Computed values

reduced-density amorphous InGaZnO₄ (ρ = 4.75 g cm⁻³), Zn atom (bonded to 4 O at 1.97 to 2.08 Å), no defects, quench #3 by LAK on r²SCAN geometries (remark: such values missed their lab check; a learned potential made the glass) => quadrupole coupling C_Q of ⁶⁷Zn 11.8 MHz